Calculations on TiVW₂ intermetallic [P4/mmm] with HSE06 yield a lowest optical phonon at the zone centre (negative if imaginary) of 80.47 cm⁻¹.
With r²SCAN, we obtain for CuTl₃P₂Te₂ [P-4m2] (constrained to the CuIn₃P₂Te₂ lattice) a lowest optical phonon at the zone centre (negative if imaginary) of 28.03 cm⁻¹.
Calculations on Rb₃Al₂GaBi₃H₃ [R3] (under uniaxial strain of +2% in the [1-100] direction) with SevenNet-0+D3(BJ) (machine-learned potential) yield a lowest optical phonon at the zone centre (negative if imaginary) of 41.50 cm⁻¹.
With HSE06, we obtain for ZnYGaSe2STe [P1] (on the lattice of ZnInGaSe2STe) a lowest optical phonon at the zone centre (negative if imaginary) of 48.02 cm⁻¹.